Simulation summary

Formula & Space group & Case & Method & Remark & Result \\
\hline
Ti4CoPd & P4/mmm & - & MVS & - & electronic DOS in a window of about ±0.4 eV centered on the Fermi energy 0.717 states/eV per atom; near-EF spin polarization 4.43 %; max. atomic spin moment ms 1.157 μB \\
1T-TiTe2 & P-3m1 & Au substituting for Ti, 1 in 9 & vdW-DF3-opt1 & - & electronic DOS in a window of about ±0.4 eV centered on the Fermi energy 0.553 states/eV per atom \\
Sc3TlB & R-3m & C dopant on a B site, 1 in 7 & SOGGA & - & electronic DOS in a window of about ±0.4 eV centered on the Fermi energy 0.902 states/eV per atom \\
ZrIrPdAl & F-43m & Ta dopant on a Zr site, 1 in 8 & PBEsol & - & electronic DOS in a window of about ±0.4 eV centered on the Fermi energy 0.589 states/eV per atom \\
BaCu2Sb2 & P4/nmm & neutral Sb vacancy (4-fold site), 30-atom cell & HSE06 & - & electronic DOS in a window of about ±0.4 eV centered on the Fermi energy 0.244 states/eV per atom \\
Cu2Sb-type MnAlGe & P4/nmm & - & PBEsol & - & electronic DOS in a window of about ±0.4 eV centered on the Fermi energy 0.564 states/eV per atom; near-EF spin polarization -40.64 %; modulus of rigidity (Hill average) 65.23 GPa; isotropic Young's modulus in the Voigt–Reuss–Hill (VRH) scheme 168.9 GPa; elastic modulus C11 191.8 GPa; elastic modulus C12 126.1 GPa \\
Sn3Si4C3 & P1 & neutral O interstitial, 30-atom cell & r2SCAN+D3(BJ)-ATM & - & electronic DOS in a window of about ±0.4 eV centered on the Fermi energy 0.146 states/eV per atom \\
ZrCo6Ge6 & Immm & Si substituting for Ge (site 3 of 3), 1 in 12 & r2SCAN+SOC & - & electronic DOS in a window of about ±0.4 eV centered on the Fermi energy 0.594 states/eV per atom \\
TlPdF3 & Pm-3m & In substituting for Tl, 1 in 8 & rev-vdW-DF2 & - & electronic DOS in a window of about ±0.4 eV centered on the Fermi energy 0.275 states/eV per atom \\
Cr4SbSe8 & R-3m & Cl dopant on a Se site (3-fold site), 1 in 16 & LDA & - & electronic DOS in a window of about ±0.4 eV centered on the Fermi energy 0.368 states/eV per atom; near-EF spin polarization 90.66 %; M_tot per cell 23.06 μB; max. atomic spin moment ms 3.428 μB \\
La3Pd & Cmcm & neutral La vacancy (15-fold site), 24-atom cell & OFR2 & - & electronic DOS in a window of about ±0.4 eV centered on the Fermi energy 1.387 states/eV per atom \\
ScFeRuCP & Cmc21 & - & vdW-DF2 & - & electronic DOS in a window of about ±0.4 eV centered on the Fermi energy 0.515 states/eV per atom \\
NaBaTa2O6 & Cmmm & - & PBEsol & - & electronic DOS in a window of about ±0.4 eV centered on the Fermi energy 0.168 states/eV per atom \\
Ga3AlN2As2 & Pm & neutral N vacancy (next to 2 Al and 2 Ga), 32-atom cell & r2SCAN+D3(BJ)-ATM & - & electronic DOS in a window of about ±0.4 eV centered on the Fermi energy 0.144 states/eV per atom \\
Ti2Cr2CuTe8 & Imm2 & - & PBEsol & - & electronic DOS in a window of about ±0.4 eV centered on the Fermi energy 0.437 states/eV per atom; near-EF spin polarization 20.79 %; max. atomic spin moment ms 2.824 μB; ΔH_mix relative to Ti4CuTe8 (F-43m) and Cr4CuTe8 (F-43m) -0.057 meV per atom \\
monoclinic CoGe & C2/m & - & r2SCAN+rVV10 & - & electronic DOS in a window of about ±0.4 eV centered on the Fermi energy 0.606 states/eV per atom \\
Sc3ZnAl3Ge2 & P31m & neutral Sc self-interstitial, 27-atom cell & PBEsol & - & electronic DOS in a window of about ±0.4 eV centered on the Fermi energy 0.542 states/eV per atom \\
Sc7BCl12 & R-3 & Ti substituting for Sc (next to 6 Cl), 1 in 14 & r2SCAN+D3(BJ)-ATM & doubtful: the cells may be in different spin or electronic states, so their differences needn't come from the stated change & electronic DOS in a window of about ±0.4 eV centered on the Fermi energy 0.353 states/eV per atom; near-EF spin polarization -5.58 %; M_tot per cell 1.285 μB \\
W2Ir3Co3 & Amm2 & - & LDA & - & electronic DOS in a window of about ±0.4 eV centered on the Fermi energy 0.802 states/eV per atom; near-EF spin polarization -0.14 %; max. atomic spin moment ms 0.317 μB \\
RhAgTe4 & P2/m & - & r2SCAN & - & electronic DOS in a window of about ±0.4 eV centered on the Fermi energy 0.336 states/eV per atom \\
Hf2B3 & Cmcm & Al dopant on a B site (site 3 of 3), 1 in 30 & HISS & - & electronic DOS in a window of about ±0.4 eV centered on the Fermi energy 0.176 states/eV per atom \\
monoclinic WP2 & - & - & PBEsol & - & electronic DOS in a window of about ±0.4 eV centered on the Fermi energy 0.303 states/eV per atom \\
Ti2IrRhNi2Al2 & P-4m2 & - & HSE06 & - & electronic DOS in a window of about ±0.4 eV centered on the Fermi energy 0.559 states/eV per atom \\
rutile VO2 & P42/mnm & La substituting for V, 1 in 8 & LDA & - & electronic DOS in a window of about ±0.4 eV centered on the Fermi energy 0.488 states/eV per atom; near-EF spin polarization 64.12 %; M_tot per cell 6.048 μB; max. atomic spin moment ms 1.619 μB \\